DFT results

Ba2Hf4O12PbSr (#139), -2.4% axial strain in the [100] direction / r2SCAN / computed direct gap E_g,dir 4.234 eV